tetragonal CuHgZnInTe4 in I-4, temperature: 900, bands: hse06, carriers: holes, doping: 19 by perturbation theory (r2SCAN) → electronic permittivity, as AMSET was given it 11.3
tetragonal AuAlSnTe4 in I-4, temperature: 600, bands: hse06, carriers: holes, doping: 19 by perturbation theory (r2SCAN) → electronic permittivity, as AMSET was given it 12.0
rhombohedral GaAlTe2 in R3m, temperature: 600, bands: hse06, carriers: holes, doping: 19 by perturbation theory (r2SCAN) → electronic permittivity, as AMSET was given it 7.8
monoclinic PbSnGeTe3 in Cm, temperature: 600, bands: hse06, carriers: holes, doping: 19 by perturbation theory (r2SCAN) → electronic permittivity, as AMSET was given it 30.1
triclinic In3AsSe6 in P-1 by perturbation theory (r2SCAN) → electronic permittivity, as AMSET was given it 8.7
CuSbTe2 in Pnma, temperature: 600, bands: hse06, carriers: electrons, doping: 19 by perturbation theory (r2SCAN) → electronic permittivity, as AMSET was given it 20.1
rhombohedral HgZnTe2 in R3m, temperature: 600, bands: hse06, carriers: holes, doping: 19 by perturbation theory (r2SCAN) → electronic permittivity, as AMSET was given it 10.9
wurtzite BeTe in P63mc, temperature: 300, bands: hse06, carriers: holes, doping: 19 by perturbation theory (r2SCAN) → electronic permittivity, as AMSET was given it 6.8